## intermetallic IrAgCuAl (space group No. 216), on the lattice of IrPdCuAl
PET-OMat-S (machine-learned potential) results
remark: without LO-TO splitting
highest-frequency Γ mode without LO–TO splitting: 294 cm-1

## AsB2In2Sb3 (space group No. 115)
DFT-PBEsol results
mean atomic volume: 24 Å3/atom

## AgAsCaO4 (space group No. 63)
PET-OMat-S (machine-learned potential) results
directionally averaged lattice thermal conductivity κL at room temperature: 2.267 W/(m K)
lattice thermal conductivity (κxx + κyy + κzz)/3 at room temperature with one isotope per element: 2.272 W/(m K)

## HfMo3Ga2C2 (space group P3m1)
DFT-PBEsol results
electron-phonon resistivity at 300 K: 38 μΩ·cm

## gallium tantalum oxide GaTaO4 (space group No. 216), on the lattice of GaVO4
DFT-r2SCAN results
theoretical minimum direct band gap: 5.628 eV

## ScInSe2 (space group P63/mmc), on the lattice of ScInS2
DFT-PBEsol results
average DOS within approximately ±0.2 eV of the Fermi level: 0.158 states/eV per atom

## gold tin antimonide AuSnSb2 (space group No. 65), at 2 GPa
rev-vdW-DF2 results
remark: without LO-TO splitting
highest-frequency Γ mode without LO–TO splitting: 139 cm-1

## magnesium mercury zinc telluride Mg2Hg2Zn3Te7 (space group No. 160)
PET-OMat-S (machine-learned potential) results
enthalpy of formation: -0.5 eV atom⁻¹